Simulation summary

| crystal | theory | energy relative to the initial configuration [eV] |
|---|---|---|
| Al2O3: α-Al2O3 with 1 O and 1 H added, in charge state −1, structure 3e3e68 | PBEsol | 0.35 |
| Si(001) slab with an additional 2 Ge and 3 H (model 506950) | PBEsol | 0.72 |
| HfO2: polar orthorhombic HfO2 with 1 F, 1 Si and 1 H added, and 1 Hf removed, in charge state +2, structure e9a0df | r2SCAN meta-GGA | -0.88 |
| Ge: germanium with 1 O, 2 P and 1 H added, and 2 Ge removed, in charge state +1, structure f73151 | PBEsol | 0.94 |